First-principles data

Calculations on the (010) surface of AgSn2As3 (Cc) with r2SCAN yield a work function φ of 4.70 eV.